At the r²SCAN on r²SCAN+rVV10 geometries level, the reaction Si-O + H2 → Si-H + H-O of one molecule with one Si-O bond in standard-density a-SiO₂ network prepared by the bond-switch technique (for the bond with the lowest-energy transition state found) (remark: barely checked against measurements; the glass is a bond-switching model; probably about 0.2 eV too low, to judge by coupled cluster on molecules; the attacked bond doesn't fully break) shows an activation barrier ΔE‡ referenced to the molecule's most stable precursor state at the bond of 1.98 eV.
At the r²SCAN+rVV10 level, the etch step (*N)2Si(OH)2 + H2O(g) → (*N)Si(OH)3 + *NH (H2O breaking the Si-N back bond, with a neighbouring group of the surface as the proton's relay; once the site has reacted with 1 H2O) on β-Si₃N₄(101̄0) slab capped with 4.5 NH₂/nm² and 4.5 NH/nm² (1.32 nm² surface cell) (remark: this method missed its lab check on barriers) shows an energy barrier from the adsorbed reactants to the transition state of 1.84 eV, a transition-state energy minus the sum of the isolated reactant energies of 1.17 eV and a reverse activation barrier of 1.53 eV.